Relaxed structures from a DFT study of La on Zr's site next to interstitial H in ZrSiO4 (I41/amd)

They can include metastable forms and reference structures, such as a clean host or a free molecule. Learned potentials proposed many of the starting structures, and made any amorphous part.

A periodic cell (HLaO120Si30Zr29, charge -2), relaxed in DD-r2SCAN (25.7% exact exchange):
181
Lattice="-9.8774 3.2925 -8.9279 3.2925 9.8774 8.9279 9.8774 -3.2925 -8.9279" pbc="T T T"
O -0.021 1.02 -15.979
O 1.3 3.292 -14.269
O 1.213 -0.035 -13.799
Zr 3.31 -0.004 -13.376
Si 0.005 3.29 -13.336
O -3.333 2.073 -12.949
O 3.35 2.066 -12.925
O -0.005 2.071 -12.271
O -0.005 4.509 -12.271
Si -3.305 3.293 -11.898
Si 3.308 3.29 -11.881
O 2.081 -0.007 -11.485
O 4.512 -0.021 -11.471
O 2.086 6.577 -11.481
O -4.511 3.299 -10.825
O -2.089 3.289 -10.838
O 2.085 3.289 -10.833
O 4.511 3.284 -10.809
Si 3.293 -0.011 -10.421
Zr -6.596 3.302 -10.412
Zr -0.003 3.289 -10.402
Si 3.297 6.577 -10.418
O 6.561 -1.211 -9.993
O 0 1.203 -9.979
O 6.552 1.215 -9.995
O 0.01 5.371 -9.977
O -3.302 1.235 -9.363
O 3.256 1.205 -9.363
O -3.232 5.372 -9.369
O 3.298 5.352 -9.368
O 3.302 7.773 -9.345
Si 6.495 0.002 -8.928
Zr -3.297 3.311 -8.929
Zr 3.295 3.272 -8.929
Si 0.016 6.588 -8.928
O -7.796 3.322 -8.509
O -5.376 3.297 -8.493
O -1.211 3.288 -8.504
O 1.211 3.287 -8.499
O 5.365 3.285 -8.492
O 1.189 -0.015 -7.858
O 5.251 -0.006 -7.908
O -1.184 6.594 -7.856
O 1.227 6.58 -7.868
O 5.378 6.571 -7.861
O 7.61 0.006 -7.796
Zr 3.257 -0.011 -7.438
Si -6.591 3.3 -7.432
Si -0.001 3.29 -7.435
Si 6.578 3.302 -7.433
Zr 3.301 6.544 -7.45
Zr -3.253 6.593 -7.442
O -3.299 2.109 -7.023
O 3.3 2.064 -7.026
O -3.28 4.517 -7.016
O 3.317 4.477 -7.034
O 3.297 8.528 -6.958
O 6.574 -2.095 -6.364
O -0.005 2.073 -6.383
O 6.576 2.097 -6.361
O -0.004 4.508 -6.384
O 6.587 4.512 -6.368
O -0.003 8.662 -6.378
O -6.545 4.482 -6.334
Si 3.307 3.274 -5.963
Zr 6.584 0.002 -5.943
Si -3.298 3.31 -5.948
Zr -6.531 6.579 -5.892
Zr 0.02 6.582 -5.947
Zr 6.584 6.589 -5.949
Si 3.296 9.765 -5.938
O 2.07 -0.005 -5.524
O 4.493 -0.007 -5.529
O 2.088 6.532 -5.523
O 4.517 6.535 -5.514
O -4.465 6.577 -5.527
O -2.052 6.608 -5.512
O 8.608 -0.003 -5.376
O -4.496 3.29 -4.876
O -2.083 3.301 -4.898
O 2.09 3.284 -4.931
O 4.51 3.287 -4.888
O 8.668 3.326 -4.875
O 2.087 9.833 -4.867
O -2.082 9.871 -4.885
Si 3.287 -0.006 -4.465
Zr -0.005 3.292 -4.453
Zr 6.592 3.291 -4.456
Si -3.266 6.593 -4.455
Si 3.299 6.562 -4.462
Zr 0.003 9.882 -4.465
O -0.02 1.181 -4.053
O -0.018 5.403 -4.052
O 0.04 7.815 -4.061
O 6.548 1.22 -4.022
O 6.598 5.374 -4.036
O -6.524 7.807 -3.997
O 6.572 7.793 -4.04
O -3.278 1.218 -3.384
O 3.289 1.205 -3.404
O -3.266 5.385 -3.39
O 3.294 5.36 -3.391
O 9.836 5.381 -3.415
O -3.322 7.81 -3.403
O 3.298 7.778 -3.403
Zr -3.212 3.297 -2.957
Zr 3.289 3.285 -2.99
Zr 9.881 3.296 -2.973
Si -0.008 6.612 -2.985
Si 6.583 6.585 -2.973
Zr -3.294 9.881 -2.974
Zr 3.294 9.87 -2.97
O 1.21 3.291 -2.719
O -1.155 3.292 -2.603
O 5.395 3.304 -2.555
O 7.81 3.286 -2.565
O -5.37 9.892 -2.553
O -1.215 9.877 -2.553
O 1.209 9.89 -2.549
O -1.244 6.736 -1.966
O 1.206 -0.023 -1.93
O 1.209 6.601 -1.927
O 5.371 6.578 -1.911
O 7.794 6.6 -1.911
Si 0.135 3.293 -1.457
Si 6.608 3.298 -1.493
Zr -3.284 6.59 -1.484
Zr 3.284 6.567 -1.488
Zr 9.879 6.588 -1.494
Si -0.004 9.89 -1.489
O 3.365 2.075 -1.078
O 3.362 4.505 -1.073
O 9.867 4.497 -1.075
O -3.312 8.68 -1.071
O 3.282 8.658 -1.064
O -3.293 11.098 -1.06
O -0.296 1.911 -0.636
H 1.376 3.296 -0.58
O -0.301 4.674 -0.637
O 6.65 4.518 -0.442
O 0.003 8.692 -0.418
O 6.544 8.654 -0.431
Si 3.37 3.289 -0.001
Zr -0.033 6.586 -0.023
Zr 6.579 6.584 -0.002
Zr 13.133 6.585 -0.02
Si -3.295 9.883 -0.001
Si 3.277 9.867 0.003
O 11.057 6.531 0.408
O -2.108 6.643 0.413
O 2.081 6.552 0.414
O 4.501 6.58 0.428
O 8.649 6.598 0.429
O 4.667 3.295 0.976
O -2.086 9.891 1.062
O 2.068 9.888 1.064
O 2.367 3.278 1.245
La 0.056 3.292 1.422
Si 3.285 6.573 1.489
Si 9.864 6.579 1.488
Zr -0.007 9.92 1.48
O 6.593 5.378 1.913
O -0.009 5.564 1.874
O 6.572 7.792 1.914
O -0.011 7.935 1.966
O 3.267 7.798 2.536
O -3.313 11.952 2.546
O 3.329 5.388 2.587
Si 6.585 6.585 2.978
Si -0.002 6.698 2.985
Zr 3.277 9.877 2.98
O -1.225 9.941 3.409
O 1.205 9.912 3.409
O 5.378 6.599 4.044
O 1.21 6.625 4.054
Zr 3.295 6.583 4.462
Si -0.01 9.899 4.466
O 3.312 8.649 4.86
O 6.587 8.664 5.531
Si 3.279 9.85 5.942
O 2.044 9.729 6.962

A periodic cell (HLaO120Si30Zr29), relaxed in r2SCAN:
181
Lattice="-9.9343 3.3114 -8.9818 3.3114 9.9343 8.9818 9.9343 -3.3114 -8.9818" pbc="T T T"
O 0.033 1.036 -16.064
O 1.235 3.655 -14.282
O 1.214 -0.054 -13.887
Zr 3.301 -0.014 -13.466
Si -0.148 3.338 -13.344
O 3.304 2.106 -13.072
O -3.381 2.085 -13.029
O 0.034 2.079 -12.381
O -0.134 4.555 -12.302
Si -3.338 3.31 -11.967
Si 3.315 3.315 -11.98
O 2.074 0.001 -11.565
O 4.504 0.007 -11.554
O 2.098 6.604 -11.564
O -4.545 3.329 -10.883
O -2.106 3.282 -10.904
O 2.081 3.338 -10.925
O 4.528 3.283 -10.902
Si 3.281 -0.003 -10.484
Zr -6.635 3.307 -10.475
Si 3.314 6.61 -10.486
Zr -0.008 3.312 -10.433
O 6.564 -1.209 -10.067
O -0.01 1.215 -10.05
O 6.568 1.222 -10.071
O 0.02 5.414 -10.029
O -3.328 1.236 -9.415
O 3.247 1.22 -9.421
O -3.257 5.407 -9.417
O 3.325 5.382 -9.424
O 3.308 7.821 -9.412
Si 6.484 0.008 -8.995
Zr -3.323 3.326 -8.985
Zr 3.315 3.293 -8.988
Si 0.039 6.637 -8.976
Zr 3.31 9.903 -8.996
O -7.839 3.288 -8.568
O -1.22 3.314 -8.553
O 1.216 3.311 -8.556
O 5.399 3.298 -8.555
O -5.407 3.324 -8.544
O 1.178 -0.016 -7.904
O 5.251 0.005 -7.949
O 7.622 0.005 -7.871
O -1.173 6.644 -7.904
O 1.25 6.621 -7.904
O 5.409 6.614 -7.911
Zr 3.242 -0.008 -7.481
Si -6.632 3.305 -7.483
Si 0 3.315 -7.48
Si 6.622 3.31 -7.485
Zr -3.223 6.632 -7.493
Zr 3.331 6.571 -7.49
O -3.331 2.125 -7.069
O 3.295 2.075 -7.062
O 3.325 4.499 -7.07
O -3.299 4.552 -7.062
O 3.303 8.585 -7.028
O 6.598 -2.096 -6.4
O -0.002 2.094 -6.415
O 6.611 2.1 -6.4
O -6.627 4.522 -6.4
O 0.003 4.536 -6.415
O 6.628 4.53 -6.415
O 0.018 8.717 -6.419
Zr 6.547 0 -5.986
Si -3.319 3.336 -5.991
Si 3.314 3.29 -5.99
Zr -6.458 6.602 -6
Zr 0.043 6.63 -5.979
Zr 6.624 6.617 -5.985
Si 3.31 9.811 -5.979
O 4.488 0.003 -5.562
O -4.46 6.619 -5.569
O -2.042 6.636 -5.554
O 4.547 6.574 -5.55
O 2.055 -0.014 -5.548
O 2.108 6.571 -5.547
O 8.61 -0.043 -5.42
O -4.538 3.332 -4.916
O -2.1 3.317 -4.932
O 2.094 3.305 -4.93
O 4.528 3.299 -4.911
O 8.716 3.373 -4.899
O -2.091 9.927 -4.913
O 2.093 9.891 -4.903
Si 3.279 -0.005 -4.483
Zr -0.002 3.314 -4.509
Zr 6.619 3.312 -4.487
Si -3.252 6.631 -4.48
Si 3.328 6.591 -4.482
Zr -0.003 9.938 -4.491
O -0.005 1.214 -4.066
O 0.007 5.41 -4.062
O 6.626 5.401 -4.065
O 0.021 7.848 -4.078
O 6.614 7.838 -4.059
O -6.541 7.851 -4.065
O 6.585 1.226 -4.048
O -3.323 1.23 -3.407
O 3.289 1.212 -3.412
O -3.285 5.411 -3.42
O 3.319 5.386 -3.398
O 9.945 5.41 -3.439
O 3.327 7.819 -3.419
O -3.308 7.85 -3.419
Zr -3.322 3.319 -3.003
Zr 3.312 3.301 -2.993
Zr 9.925 3.338 -2.967
Si 0.008 6.635 -2.997
Si 6.621 6.617 -2.991
Zr -3.303 9.938 -2.99
Zr 3.302 9.905 -2.992
O -1.236 3.309 -2.63
O 1.226 3.309 -2.63
O 5.411 3.317 -2.558
O 7.848 3.328 -2.573
O -5.398 9.948 -2.574
O -1.222 9.922 -2.568
O 1.214 9.95 -2.568
O 1.219 -0.056 -1.942
O 5.405 6.608 -1.916
O 7.843 6.621 -1.923
O -1.225 6.675 -1.942
O 1.232 6.666 -1.934
Si -0.005 3.308 -1.576
Si 6.638 3.32 -1.497
Zr -3.309 6.626 -1.497
Zr 3.311 6.608 -1.491
Zr 9.934 6.64 -1.497
Si -0.005 9.944 -1.497
O 3.338 2.089 -1.066
O 3.34 4.519 -1.058
O 9.952 4.539 -1.073
O -3.325 8.717 -1.075
O 3.297 8.71 -1.075
O -3.298 11.151 -1.072
O -0.001 2.015 -0.608
O -0.006 4.6 -0.608
O 6.664 4.538 -0.427
O -0.001 8.732 -0.421
O 6.573 8.707 -0.44
Si 3.415 3.302 0.012
Zr -0.002 6.647 -0.021
Zr 6.623 6.626 -0.001
Si -3.31 9.932 -0.001
Si 3.282 9.929 -0.004
O -2.103 6.64 0.411
O 2.093 6.617 0.422
O 4.53 6.614 0.434
O 8.714 6.631 0.426
O 11.148 6.633 0.418
O 4.669 3.299 1.049
O -2.096 9.939 1.072
O 2.069 9.949 1.07
O 2.299 3.299 1.17
La -0.034 3.304 1.454
Si 3.306 6.613 1.5
Si 9.934 6.629 1.497
Zr -0.014 9.986 1.493
O 6.639 5.404 1.925
O -0.037 5.588 1.876
O 6.611 7.838 1.921
O 0.028 7.976 1.978
O 3.33 5.396 2.583
O 3.284 7.832 2.574
O -3.323 12.023 2.573
Si 6.631 6.623 2.993
Si -0.017 6.732 2.997
Zr 3.281 9.938 2.995
O -1.232 9.98 3.43
O 1.212 9.992 3.427
H 1.358 4.633 3.768
O 1.214 6.504 4.059
O 5.411 6.63 4.064
Zr 3.346 6.639 4.496
Si -0.009 9.96 4.491
O 3.281 8.712 4.902
O 6.622 8.709 5.566
Si 3.3 9.927 5.984
O 2.075 9.894 7.045

A periodic cell (HLaO120Si30Zr29, charge -2), relaxed in r2SCAN:
181
Lattice="-9.9343 3.3114 -8.9818 3.3114 9.9343 8.9818 9.9343 -3.3114 -8.9818" pbc="T T T"
O -0.022 1.03 -16.073
O 1.307 3.311 -14.356
O 1.221 -0.033 -13.881
Zr 3.33 -0.004 -13.457
Si 0.004 3.309 -13.417
O -3.352 2.084 -13.028
O 3.368 2.077 -13.003
O -0.006 2.082 -12.345
O -0.006 4.536 -12.345
Si -3.324 3.312 -11.97
Si 3.327 3.309 -11.953
O 2.093 -0.007 -11.555
O 2.097 6.616 -11.551
O 4.54 -0.021 -11.541
O -4.538 3.317 -10.89
O -2.1 3.308 -10.903
O 2.096 3.308 -10.898
O 4.538 3.303 -10.874
Si 3.313 -0.011 -10.484
Zr -6.634 3.321 -10.475
Zr -0.004 3.308 -10.464
Si 3.316 6.616 -10.48
O 6.602 -1.219 -10.054
O 6.593 1.223 -10.055
O 0 1.21 -10.04
O 0.01 5.401 -10.038
O -3.321 1.242 -9.42
O 3.275 1.213 -9.419
O -3.252 5.402 -9.425
O 3.317 5.383 -9.425
O 3.321 7.819 -9.401
Si 6.534 0.001 -8.982
Zr -3.316 3.33 -8.983
Zr 3.314 3.292 -8.983
Si 0.014 6.626 -8.982
O -7.841 3.342 -8.561
O -1.219 3.307 -8.556
O 1.219 3.307 -8.551
O -5.405 3.316 -8.545
O 5.395 3.303 -8.544
O 5.282 -0.006 -7.955
O 1.197 -0.015 -7.905
O -1.194 6.632 -7.904
O 1.234 6.618 -7.915
O 5.407 6.608 -7.908
O 7.658 0.006 -7.844
Zr 3.276 -0.011 -7.483
Si -6.629 3.32 -7.477
Si -0.001 3.309 -7.48
Si 6.616 3.321 -7.478
Zr -3.275 6.631 -7.488
Zr 3.32 6.583 -7.495
O -3.317 2.119 -7.065
O 3.319 2.075 -7.069
O -3.299 4.544 -7.058
O 3.336 4.504 -7.077
O 3.316 8.577 -7.001
O 6.612 -2.106 -6.402
O -0.005 2.084 -6.42
O 6.614 2.107 -6.4
O -6.582 4.51 -6.372
O -0.004 4.535 -6.422
O 6.626 4.539 -6.405
O -0.003 8.711 -6.416
Zr 6.623 0.002 -5.979
Si -3.316 3.328 -5.984
Si 3.326 3.293 -6
Zr 0.018 6.62 -5.983
Zr 6.622 6.627 -5.985
Si 3.315 9.822 -5.974
Zr -6.57 6.617 -5.928
O 2.082 -0.005 -5.558
O 4.521 -0.007 -5.564
O -4.493 6.615 -5.562
O 2.099 6.57 -5.557
O -2.064 6.646 -5.545
O 4.544 6.573 -5.548
O 8.657 -0.003 -5.41
O 2.102 3.304 -4.96
O -4.522 3.309 -4.904
O -2.093 3.32 -4.926
O 4.537 3.306 -4.918
O 8.718 3.344 -4.904
O -2.094 9.927 -4.914
O 2.098 9.891 -4.896
Si 3.307 -0.006 -4.493
Zr -0.004 3.311 -4.481
Zr 6.63 3.31 -4.483
Si -3.286 6.63 -4.482
Si 3.317 6.6 -4.49
Zr 0.003 9.939 -4.492
O -0.02 1.19 -4.078
O -0.019 5.432 -4.076
O 6.636 5.404 -4.061
O 6.61 7.839 -4.065
O 0.04 7.86 -4.086
O 6.586 1.227 -4.047
O -6.563 7.853 -4.022
O -3.296 1.226 -3.403
O 3.309 1.213 -3.425
O -3.286 5.415 -3.41
O 3.313 5.39 -3.412
O 9.893 5.411 -3.435
O 3.317 7.824 -3.423
O -3.342 7.856 -3.423
Zr -3.228 3.316 -2.974
Zr 3.31 3.304 -3.011
Zr 9.938 3.314 -2.991
Si -0.008 6.649 -3.004
Si 6.621 6.623 -2.991
Zr -3.314 9.938 -2.992
Zr 3.313 9.927 -2.988
O 1.219 3.31 -2.737
O -1.16 3.311 -2.615
O 5.426 3.323 -2.571
O 7.856 3.304 -2.581
O -5.4 9.95 -2.569
O -1.223 9.933 -2.569
O 1.217 9.947 -2.566
O -1.253 6.773 -1.978
O 1.214 -0.022 -1.941
O 1.216 6.638 -1.938
O 5.401 6.616 -1.922
O 7.84 6.638 -1.922
Si 0.141 3.312 -1.464
Si 6.645 3.317 -1.502
Zr -3.303 6.629 -1.493
Zr 3.302 6.605 -1.497
Zr 9.936 6.625 -1.503
Si -0.004 9.946 -1.498
O 3.384 2.086 -1.087
O 3.381 4.532 -1.081
O 9.922 4.523 -1.082
O -3.332 8.729 -1.078
O 3.301 8.707 -1.071
O -3.312 11.162 -1.067
O -0.293 1.923 -0.636
H 1.391 3.315 -0.586
O -0.298 4.7 -0.637
O 6.686 4.544 -0.445
O 0.004 8.74 -0.421
O 6.582 8.703 -0.432
Si 3.383 3.308 -0.003
Zr -0.033 6.621 -0.022
Zr 6.617 6.622 -0.002
Zr 13.209 6.625 -0.019
Si -3.315 9.94 -0.001
Si 3.296 9.924 0.002
O 2.092 6.589 0.416
O 4.528 6.617 0.43
O 8.698 6.637 0.431
O 11.122 6.568 0.411
O -2.12 6.682 0.415
O 4.69 3.314 0.982
O -2.097 9.948 1.069
O 2.079 9.945 1.071
O 2.374 3.297 1.253
La 0.054 3.311 1.435
Si 3.305 6.61 1.498
Si 9.921 6.617 1.497
Zr -0.007 9.976 1.489
O 6.63 5.408 1.923
O -0.01 5.592 1.887
O 6.61 7.838 1.925
O -0.011 7.98 1.977
O 3.348 5.418 2.602
O 3.286 7.844 2.552
O -3.333 12.02 2.562
Si 6.623 6.623 2.996
Si -0.001 6.735 3.003
Zr 3.296 9.933 2.998
O -1.233 9.998 3.429
O 1.213 9.969 3.429
O 5.408 6.638 4.069
O 1.218 6.662 4.079
Zr 3.314 6.621 4.489
Si -0.01 9.956 4.493
O 3.331 8.699 4.889
O 6.626 8.713 5.565
Si 3.298 9.907 5.978
O 2.054 9.787 7.004

A periodic cell (HLaO120Si30Zr29, charge +2, net moment 2 μB), relaxed in HSEsol:
181
Lattice="-9.8606 3.2869 -8.9047 3.2869 9.8606 8.9047 9.8606 -3.2869 -8.9047" pbc="T T T"
O 0.009 1.115 -15.939
O 1.267 3.31 -14.327
O 1.214 -0.014 -13.764
Zr 3.282 -0.008 -13.353
Si 0.045 3.294 -13.279
O -3.316 2.072 -12.874
O 3.341 2.071 -12.916
O 0.032 2.068 -12.236
O 0.073 4.498 -12.206
Si -3.289 3.292 -11.817
Si 3.315 3.282 -11.846
O 4.508 -0.05 -11.457
O 2.077 0.015 -11.461
O 2.09 6.572 -11.444
O 2.114 3.247 -10.766
O -4.494 3.28 -10.757
O -2.063 3.319 -10.78
O 4.521 3.295 -10.776
Si 3.289 -0.079 -10.414
Zr -6.565 3.282 -10.405
Zr 0.018 3.283 -10.356
Si 3.303 6.584 -10.384
O 6.535 -1.191 -10.018
O -0.026 1.205 -9.96
O 0.014 5.368 -9.94
O -3.275 1.235 -9.335
O 3.338 1.172 -9.337
O -3.306 5.386 -9.317
O 3.301 5.367 -9.317
O 3.303 7.787 -9.309
Si 6.434 0.049 -9.015
Zr -3.281 3.333 -8.904
Zr 3.313 3.328 -8.891
Si 0.013 6.588 -8.89
O -5.356 3.274 -8.48
O -1.207 3.285 -8.477
O 1.224 3.269 -8.488
O 5.387 3.265 -8.483
O -7.771 3.453 -8.468
O 5.021 0.27 -8.225
O 1.153 0.002 -7.83
O -1.198 6.588 -7.828
O 1.223 6.585 -7.828
O 5.365 6.561 -7.827
O 7.373 -0.039 -7.735
Zr 3.139 -0.033 -7.396
Si -6.549 3.287 -7.404
Si 0.011 3.28 -7.42
Si 6.603 3.267 -7.417
Zr -3.249 6.606 -7.412
Zr 3.286 6.563 -7.417
O -3.31 2.134 -7.01
O 3.253 2.062 -7.027
O -3.296 4.541 -7.012
O 3.309 4.484 -7.018
O 3.297 8.591 -6.989
O 0.004 2.064 -6.355
O 0.016 4.496 -6.363
O 6.606 4.485 -6.352
O 0.003 8.675 -6.361
O 6.517 -2.05 -6.308
O 6.584 2.065 -6.324
O -6.531 4.495 -6.321
Si 3.29 3.267 -5.956
Zr 0.015 6.582 -5.953
Si -3.295 3.344 -5.94
Zr -6.526 6.563 -5.862
Zr 6.529 6.557 -5.946
Si 3.289 9.811 -5.933
Zr 6.57 0.007 -5.771
O 4.486 -0.011 -5.587
O 2.059 -0.024 -5.507
O 4.5 6.543 -5.519
O -4.48 6.607 -5.515
O -2.062 6.6 -5.524
O 2.082 6.556 -5.521
O 8.582 0.049 -5.305
O -4.5 3.303 -4.872
O -2.075 3.308 -4.897
O 2.086 3.283 -4.889
O 4.5 3.273 -4.884
O -2.087 9.861 -4.851
O 2.076 9.86 -4.859
O 8.635 3.199 -4.788
Si 3.299 -0.012 -4.468
Zr 0.011 3.278 -4.486
Si -3.266 6.599 -4.452
Si 3.287 6.563 -4.45
Zr 6.561 3.296 -4.433
Zr -0.008 9.852 -4.447
O 0.005 5.359 -4.065
O 6.588 5.361 -4.051
O 0.011 7.79 -4.087
O 6.596 7.769 -4.053
O 0.014 1.197 -4.039
O 6.498 1.223 -3.97
O -6.535 7.783 -4.012
O -3.308 1.213 -3.393
O 3.31 1.201 -3.412
O -3.284 5.381 -3.403
O 3.289 5.357 -3.378
O 9.877 5.353 -3.38
O -3.289 7.803 -3.377
O 3.309 7.781 -3.392
Zr -3.266 3.303 -3.02
Zr 3.294 3.284 -3.014
Si 0.009 6.582 -3.027
Si 6.582 6.563 -2.971
Zr -3.288 9.866 -2.963
Zr 3.276 9.858 -2.969
Zr 9.868 3.275 -2.909
O -1.203 3.265 -2.636
O 1.238 3.259 -2.604
O 5.366 3.346 -2.556
O -5.355 9.873 -2.554
O 7.789 3.292 -2.532
O -1.215 9.836 -2.534
O 1.205 9.831 -2.542
O -1.207 6.637 -1.964
O 1.223 6.618 -1.962
O 1.221 -0.028 -1.898
O 5.364 6.554 -1.91
O 7.783 6.57 -1.894
Si 0.005 3.265 -1.569
Si 6.575 3.308 -1.482
Zr -3.276 6.608 -1.497
Zr 3.301 6.585 -1.498
Zr 9.854 6.582 -1.476
Si -0.003 9.856 -1.473
O 3.438 2.07 -1.135
O -3.208 4.526 -1.148
O 9.863 4.51 -1.054
O 3.288 8.648 -1.082
O -3.277 8.669 -1.059
O -3.31 11.093 -1.055
O 3.254 4.504 -1.049
O -0.012 4.567 -0.61
O -0.03 2.034 -0.543
O 6.583 4.509 -0.405
O 6.458 8.612 -0.42
O -0.006 8.666 -0.355
Zr 0.004 6.578 -0.157
Si 3.454 3.264 -0.071
Zr 6.56 6.561 0.006
Zr 13.118 6.565 0.001
Si 3.239 9.849 -0.009
Si -3.285 9.878 0.008
O -2.055 6.571 0.394
O 2.056 6.637 0.372
O 4.478 6.55 0.421
O 8.638 6.629 0.42
O 11.052 6.617 0.418
H 1.974 1.965 0.84
O 2.176 2.93 0.955
O 4.54 3.351 1.089
O 2.043 9.833 1.071
O -2.08 9.914 1.082
La -0.168 3.4 1.489
Si 3.247 6.559 1.471
Si 9.844 6.616 1.498
Zr 0.003 10.008 1.456
O 0.061 5.751 1.804
O 6.585 5.378 1.901
O 6.564 7.789 1.909
O -0.276 8.099 2.265
O 3.186 5.314 2.509
O 3.259 7.759 2.557
O -3.307 11.93 2.552
Si 6.569 6.576 2.98
Zr 3.264 9.851 2.989
Si -0.037 6.697 3.077
O -1.185 9.812 3.389
O 1.228 9.952 3.39
O 5.345 6.568 4.03
O 1.203 6.626 4.083
Zr 3.282 6.574 4.465
Si 0.053 9.854 4.477
O 3.275 8.644 4.864
O 6.61 8.647 5.511
Si 3.291 9.852 5.944
O 2.066 9.834 6.998

A periodic cell (HLaO120Si30Zr29), relaxed in HSEsol:
181
Lattice="-9.8606 3.2869 -8.9047 3.2869 9.8606 8.9047 9.8606 -3.2869 -8.9047" pbc="T T T"
O 0.033 1.029 -15.935
O 1.229 3.647 -14.163
O 1.206 -0.053 -13.762
Zr 3.276 -0.013 -13.351
Si -0.143 3.315 -13.232
O 3.277 2.091 -12.965
O -3.357 2.07 -12.924
O 0.039 2.064 -12.269
O -0.135 4.522 -12.189
Si -3.312 3.286 -11.865
Si 3.291 3.29 -11.876
O 2.059 0 -11.472
O 4.472 0.007 -11.461
O 2.082 6.555 -11.473
O -4.511 3.306 -10.783
O -2.088 3.257 -10.804
O 2.065 3.314 -10.823
O 4.495 3.256 -10.801
Si 3.258 -0.003 -10.393
Zr -6.585 3.283 -10.384
Si 3.289 6.559 -10.397
Zr -0.008 3.287 -10.344
O 6.515 -1.201 -9.986
O -0.01 1.206 -9.972
O 6.519 1.213 -9.99
O 0.02 5.374 -9.95
O -3.303 1.229 -9.328
O 3.223 1.21 -9.332
O 3.299 5.34 -9.338
O -3.233 5.367 -9.329
O 3.283 7.761 -9.325
Si 6.437 0.007 -8.917
Zr -3.298 3.302 -8.907
Zr 3.289 3.268 -8.91
Si 0.039 6.588 -8.898
Zr 3.285 9.827 -8.919
O -7.781 3.263 -8.502
O -5.366 3.301 -8.477
O -1.212 3.29 -8.486
O 1.208 3.286 -8.488
O 5.359 3.273 -8.487
O 5.214 0.005 -7.871
O -5.227 6.562 -7.857
O 1.169 -0.016 -7.83
O 7.568 0.005 -7.796
O -1.164 6.595 -7.828
O 1.242 6.571 -7.83
O 5.369 6.565 -7.836
Zr 3.217 -0.008 -7.416
Si -6.583 3.281 -7.418
Si -0.001 3.29 -7.416
Si 6.573 3.285 -7.421
Zr 3.306 6.521 -7.426
Zr -3.201 6.583 -7.427
O -3.307 2.109 -7.015
O 3.27 2.058 -7.008
O -3.275 4.519 -7.008
O 3.301 4.465 -7.016
O 3.278 8.522 -6.977
O -0.002 2.077 -6.353
O 0.003 4.503 -6.353
O 6.579 4.497 -6.353
O 0.018 8.652 -6.357
O 6.548 -2.081 -6.339
O 6.563 2.084 -6.338
O -6.579 4.49 -6.338
Zr 6.498 0 -5.934
Si -3.295 3.311 -5.939
Si 3.29 3.264 -5.938
Zr -6.414 6.556 -5.944
Zr 0.043 6.581 -5.928
Zr 6.575 6.569 -5.934
Si 3.285 9.738 -5.929
O 2.038 -0.015 -5.507
O 4.453 0.003 -5.52
O 2.093 6.522 -5.507
O 4.514 6.526 -5.51
O -4.427 6.569 -5.527
O -2.026 6.587 -5.512
O 8.545 -0.046 -5.379
O -4.505 3.308 -4.867
O -2.084 3.292 -4.883
O 2.078 3.281 -4.881
O 4.495 3.274 -4.862
O 2.078 9.818 -4.856
O -2.075 9.852 -4.864
O 8.653 3.35 -4.849
Zr -0.002 3.289 -4.47
Zr -0.002 9.864 -4.452
Si 3.253 -0.005 -4.444
Zr 6.57 3.288 -4.448
Si 3.304 6.543 -4.444
Si -3.228 6.581 -4.441
O 0.021 7.79 -4.05
O -0.005 1.206 -4.038
O 6.536 1.218 -4.02
O 0.007 5.369 -4.034
O 6.576 5.361 -4.037
O -6.489 7.793 -4.035
O 6.566 7.781 -4.032
O -3.299 1.22 -3.371
O 3.263 1.204 -3.375
O 3.294 5.346 -3.363
O -3.26 5.37 -3.384
O 9.875 5.366 -3.405
O -3.284 7.792 -3.383
O 3.303 7.763 -3.383
Zr -3.298 3.294 -2.976
Zr 3.287 3.277 -2.967
Si 0.008 6.586 -2.972
Si 6.572 6.568 -2.965
Zr 3.278 9.833 -2.967
Zr -3.278 9.864 -2.964
Zr 9.851 3.311 -2.941
O -1.228 3.283 -2.614
O 1.218 3.285 -2.613
O 7.79 3.303 -2.557
O -1.213 9.849 -2.553
O -5.358 9.874 -2.559
O 1.206 9.878 -2.553
O 5.37 3.293 -2.543
O 1.211 -0.058 -1.919
O -1.216 6.627 -1.919
O 1.223 6.618 -1.911
O 5.364 6.56 -1.893
O 7.786 6.571 -1.901
Si -0.005 3.283 -1.562
Si 6.588 3.295 -1.484
Zr -3.285 6.577 -1.484
Zr 3.287 6.559 -1.479
Zr 9.86 6.59 -1.484
Si -0.004 9.872 -1.485
O 3.313 2.073 -1.062
O 3.315 4.486 -1.055
O 9.877 4.506 -1.071
O 3.272 8.644 -1.073
O -3.301 8.652 -1.073
O -3.272 11.069 -1.069
O -0.001 1.996 -0.599
O -0.007 4.569 -0.599
O 6.614 4.505 -0.417
O 6.525 8.641 -0.429
O -0.001 8.669 -0.41
Si 3.389 3.277 0.013
Zr -0.003 6.6 -0.022
Zr 6.574 6.576 -0.001
Si -3.285 9.859 -0.001
Si 3.257 9.855 -0.004
O -2.087 6.594 0.399
O 2.077 6.566 0.412
O 4.497 6.566 0.424
O 8.649 6.581 0.415
O 11.066 6.583 0.407
O -2.08 9.864 1.07
O 2.053 9.876 1.067
O 2.28 3.275 1.169
La -0.032 3.279 1.442
Si 3.281 6.564 1.487
Si 9.861 6.58 1.484
Zr -0.014 9.912 1.48
O -0.045 5.545 1.849
O 6.589 5.363 1.902
O 6.562 7.78 1.898
O 0.035 7.915 1.954
O 3.309 5.356 2.567
O 3.258 7.774 2.559
O -3.298 11.934 2.558
Si 6.582 6.574 2.967
Si -0.017 6.678 2.969
Zr 3.256 9.864 2.968
O -1.223 9.904 3.393
O 1.203 9.919 3.39
H 1.347 4.629 3.744
O 1.206 6.43 4.025
O 5.371 6.581 4.037
Zr 3.322 6.59 4.457
Si -0.008 9.885 4.452
O 3.254 8.647 4.853
O 6.572 8.644 5.525
Si 3.276 9.853 5.933
O 2.059 9.818 6.991
